Computed values

NaZnP (sodium zinc phosphide) (P6₃/mmc) by r2SCAN -> lattice thermal conductivity in its best direction at 300 K by the Boltzmann equation in r2SCAN 5.58 W/(m K), free path beyond which half of the heat is carried at 300 K by the Boltzmann equation in r2SCAN 13.7 nm, mean lattice thermal conductivity with one isotope of each element at 300 K by the Boltzmann equation in r2SCAN 4.29 W/(m K)
dipotassium magnesium dicarbonate (K₂Mg(CO₃)₂) (R3̄m) by r2SCAN -> lattice thermal conductivity in its best direction at 300 K by the Boltzmann equation in r2SCAN 2.89 W/(m K), free path beyond which half of the heat is carried at 300 K by the Boltzmann equation in r2SCAN 5.2 nm, mean lattice thermal conductivity with one isotope of each element at 300 K by the Boltzmann equation in r2SCAN 2.42 W/(m K)